| compound | system | functional | shortest intermolecular C···H distance [angstrom] | min. intermol. C-C dist. [angstrom] | shortest intermolecular Rb···C distance [angstrom] |
|---|---|---|---|---|---|
| solid Li4Rb4(OtBu)8 | molecular crystal, space group P21, 2 formula units per primitive cell | rev-vdW-DF2 | 2.88 | 3.73 | 3.75 |